Simulation summary

Q: What does hybrid DFT (HSE06) give for a two-dimensional crystal of YCuMnTe3 [Cmcm, No. 63] (1 layer) (remark: doubtful)?
A: The electron affinity is 4.34 eV.

Task: estimate the HSEsol result for the neutral S vacancy (site 1 of 2) in Sc4AsS3 [I4/mmm, No. 139] (32-atom cell).
Answer: mean density of states in a window of roughly ±0.4 eV centred on E_F 0.409 states/eV per atom

Task: estimate the vdW-DF-C09 result for a two-dimensional crystal of TaVMo2O11 [R3m, No. 160] (2 layers) (remark: doubtful).
Answer: electron affinity 7.46 eV

Task: estimate the SG4 result for Se substituting for O (site 4 of 4) in BaH2O7Cl2 [C2/c] (1 in 14).
Answer: calculated largest energy gap near the Fermi level 2.397 eV and calculated energy separation between the highest filled and lowest empty states 2.397 eV

Q: What does hybrid DFT (HSE06) give for a neutral Si-on-Ge antisite (site 3 of 3) in Ge3Si13 [Pmm2] (32-atom cell)?
A: The calculated largest energy gap near the Fermi level is 1.029 eV and the calculated energy separation between the highest filled and lowest empty states is 1.029 eV.

Q: What does DFT (r2SCAN) give for Ga substituting for Co in Co2AlSi2 [P-3m1] (1 in 12)?
A: The a is 3.947 Å, the length of lattice vector c is 4.581 Å, the ⟨d_NN⟩ (dopant site, 11-fold coordination) is 2.581 Å and the relative change in volume per atom is 2.737 %.

Task: estimate the DFT (r2SCAN) result for TaNb3W5 [Imm2].
Answer: density 15.24 g cm⁻³, average nearest-neighbour interatomic distance 2.758 Å, a 3.209 Å, lattice parameter b 9.676 Å, length of lattice vector c 9.675 Å and average distance from Nb to its 14 nearest neighbors 2.987 Å

Task: estimate the vdW-DF-cx result for Mo incorporated on the vanadium sublattice in VAgGa [P4/nmm, No. 129] (1 in 8).
Answer: mean density of states in a window of roughly ±0.4 eV centred on E_F 0.491 states/eV per atom